Calculated properties

Compound & Symmetry & Case & Functional & Result \\
\hline
Ni$_3$Hf(0001) slab & R-3m & 19.0 Å thick film & r2SCAN & mean NN distance 2.522 Å; slab thickness between the outermost nuclei 16.97 Å; shortest interatomic distance 2.432 Å \\
Fe$_2$BaPAs & I4mm & - & PBE & lowest optical phonon frequency at Γ (imaginary shown as negative) 92.28 cm-1 \\